{"compound": "TaZrCN", "space_group": "P3m1", "system": "+2.4% uniaxial strain along [1-100]", "method": "r²SCAN+D3(BJ)-ATM", "volume [A^3/atom]": 12.0}
{"compound": "CdSb", "space_group": "P4/mmm", "method": "rVV10", "remark": "doubtful", "mean Fermi speed [10⁵ m/s]": 10.05}